cubic ScNi₄Ag [F-43m, no. 216] / DFT-r2SCAN / EFG tensor eigenvalue Vzz for Sc: 0.00 ×10²¹ V/m² / EFG tensor eigenvalue Vzz for Ni: -0.30 ×10²¹ V/m² / Ni-site field-gradient asymmetry parameter: 0.00 / absolute value of eQV_zz/h at the nickel nucleus: 1.19 MHz / highest nuclear quadrupole resonance frequency of nickel: 0.596 MHz / EFG tensor eigenvalue Vzz for Ag: 0.00 ×10²¹ V/m²
monoclinic CaZnP₂O₇ [P2₁/c, no. 14] / DFT-r2SCAN / EFG tensor eigenvalue Vzz for Ca: 1.48 ×10²¹ V/m² / Ca-site field-gradient asymmetry parameter: 0.41 / absolute value of eQV_zz/h at the calcium nucleus: 1.46 MHz / highest nuclear quadrupole resonance frequency of calcium: 0.308 MHz / EFG tensor eigenvalue Vzz for Zn: 5.65 ×10²¹ V/m² / Zn-site field-gradient asymmetry parameter: 0.56
hexagonal BaPd₃Ga₂ [P6/mmm, no. 191] / DFT-r2SCAN / EFG tensor eigenvalue Vzz for Ba: 12.0 ×10²¹ V/m² / Ba-site field-gradient asymmetry parameter: 0.00 / absolute value of eQV_zz/h at the barium nucleus: 68.6 MHz / highest nuclear quadrupole resonance frequency of barium: 34.3 MHz / EFG tensor eigenvalue Vzz for Pd: 6.51 ×10²¹ V/m² / Pd-site field-gradient asymmetry parameter: 0.54
tetragonal Y₄MgAl₃ [P4/mmm, no. 123] / DFT-r2SCAN / EFG tensor eigenvalue Vzz for Y: -0.57 ×10²¹ V/m² / Y-site field-gradient asymmetry parameter: 0.74 / EFG tensor eigenvalue Vzz for Mg: 0.32 ×10²¹ V/m² / Mg-site field-gradient asymmetry parameter: 0.00 / absolute value of eQV_zz/h at the magnesium nucleus: 1.54 MHz / highest nuclear quadrupole resonance frequency of magnesium: 0.463 MHz
tetragonal LaFePdSi₂ [I-4m2, no. 119] / DFT-r2SCAN / EFG tensor eigenvalue Vzz for La: -3.28 ×10²¹ V/m² / La-site field-gradient asymmetry parameter: 0.12 / absolute value of eQV_zz/h at the lanthanum nucleus: 16.4 MHz / highest nuclear quadrupole resonance frequency of lanthanum: 3.50 MHz / EFG tensor eigenvalue Vzz for Fe: -3.09 ×10²¹ V/m² / Fe-site field-gradient asymmetry parameter: 0.35
Ba4RhO6 [I4/mmm] / DFT-r2SCAN / EFG tensor eigenvalue Vzz for Rh: -7.49 ×10²¹ V/m² / Rh-site field-gradient asymmetry parameter: 0.00
MnPd4Cu2Te [R-3m] / DFT-r2SCAN / EFG tensor eigenvalue Vzz for Mn: -0.74 ×10²¹ V/m² / Mn-site field-gradient asymmetry parameter: 0.00 / absolute value of eQV_zz/h at the manganese nucleus: 5.92 MHz / highest nuclear quadrupole resonance frequency of manganese: 1.78 MHz / EFG tensor eigenvalue Vzz for Cu: 1.10 ×10²¹ V/m² / Cu-site field-gradient asymmetry parameter: 0.00
Rb4Cl3F [Cmmm] / r2SCAN+rVV10 / EFG tensor eigenvalue Vzz for F: 0.42 ×10²¹ V/m² / F-site field-gradient asymmetry parameter: 0.04